Q: What does DFT (PBEsol) give for AuCuS (space group Cmcm)?
A: The bulk modulus is 69 GPa.

Task: estimate the DFT (PBEsol) result for AlZn2AgSr (space group Imm2).
Answer: bulk modulus 61 GPa

Q: What does HSE06 hybrid DFT give for AlRu3Ta2 (space group P4/mmm)?
A: The bulk modulus is 260 GPa.

Q: What does DFT (PBEsol) give for ZnCo2Ge2 (space group P-3m1)?
A: The bulk modulus is 158 GPa.

Task: estimate the HSE12s result for MoGaO4F (space group P4/nmm).
Answer: bulk modulus 107 GPa

Q: What does SevenNet-0 (machine-learned potential) give for Rh2MgCa2 (space group Immm) (remark: doubtful: it relaxed to a cell whose proportions differ from the given one's by over 8%)?
A: The bulk modulus is 79 GPa.

Task: estimate the PET-MAD-S 1.6 (machine-learned potential) result for PbK6GeSe6 (space group Cm).
Answer: bulk modulus 17 GPa

Q: What does PET-OMAD-S (machine-learned potential) give for GaInZn4Sr2Ge2 (space group Amm2)?
A: The bulk modulus is 56 GPa.

Q: What does HSE06 hybrid DFT give for Al3Cu2Y (space group P6/mmm)?
A: The bulk modulus is 101 GPa.

Task: estimate the HSE06+D3(BJ) result for Ga2In2Se3Te (space group Cm).
Answer: bulk modulus 34 GPa

Task: estimate the DFT (PBEsol) result for Ta7Ir (space group Pm-3).
Answer: bulk modulus 233 GPa

Task: estimate the PET-OMat-S (machine-learned potential) result for Au9V2Nb (space group P-3m1).
Answer: bulk modulus 140 GPa

Task: estimate the DFT (PBEsol) result for NbTa2CN2 (space group Imm2).
Answer: bulk modulus 304 GPa

Task: estimate the PET-OMAD-S (machine-learned potential) result for CdRbPBr3Cl3 (space group P1).
Answer: bulk modulus 5 GPa

Task: estimate the DFT (PBEsol) result for half-Heusler NiScSb (space group F-43m).
Answer: bulk modulus 115 GPa

Q: What does HISS give for V3TaC4 (space group Pm-3m)?
A: The bulk modulus is 359 GPa.

Task: estimate the PET-OMat-S (machine-learned potential) result for Ag2ZnGeS2Te2 (space group Fmm2).
Answer: bulk modulus 47 GPa

Q: What does DFT (PBEsol) give for Sn2Ag4Se3STe2 (space group P1)?
A: The bulk modulus is 50 GPa.

Task: estimate the DFT (PBEsol) result for Ga2CuAgTe3S (space group Cm).
Answer: bulk modulus 57 GPa

Task: estimate the DFT (PBEsol) result for PtSr2H4 (space group I4/mmm).
Answer: bulk modulus 48 GPa

Q: What does DFT (PBEsol) give for ZnRhPtTa (space group I-4m2)?
A: The bulk modulus is 246 GPa.

Task: estimate the DFT (PBEsol) result for Na2CsGd3S6 (space group C2/m).
Answer: bulk modulus 44 GPa

Task: estimate the DFT (PBEsol) result for MoNb4N5 (space group P-6m2).
Answer: bulk modulus 346 GPa

Q: What does DFT (PBEsol) give for K3SH (space group Pm-3m)?
A: The bulk modulus is 19 GPa.